{"compound": "Ru(0001) (clean surface)", "system": "inhibitor layer of pivalic acid (bound by tBuCOOH → C5H9O2* + ½ H2), 1.57 nm² cell", "method": "RPBE//r2SCAN+rVV10", "remark": "r2SCAN+rVV10 missed its lab check on layers' densities and losses", "incremental reaction energy per molecule from 3.8 to 4.4 molecules per nm² [eV]": 3.75}